the 180° domain wall on (110) in polar orthorhombic (Pca21) Zr0.75Hf0.25O2 (with the tetragonal pattern kept and the polar layers in register, cations ordered with one Hf in each 12-atom cell) was studied in r²SCAN+rVV10 (remark: not checked against measurements), where its polarisation jump ΔP across the wall, oxygen not leaving its cation tetrahedron equals 107.8 μC cm⁻² and its domain-wall expansion (wall-normal) equals 1 pm. the 180° domain wall on (110) in polar orthorhombic (Pca21) Hf0.5Zr0.5O2 (a twin that exchanges a and b, by the operation (b,-a,-c), cations ordered in planes that alternate along c) was studied in r²SCAN+rVV10 (remark: not checked against measurements), where its polarisation jump ΔP across the wall, oxygen not leaving its cation tetrahedron equals 107.8 μC cm⁻² and its domain-wall expansion (wall-normal) equals 8 pm. Within r²SCAN+rVV10, the 180° domain wall on (21-30) in wurtzite CuI (an IDB* with a kink every 2½ cells, whose step moves those kinks) (remark: not checked against measurements) is found to have a ΔP (across the wall) of 53.3 μC cm⁻².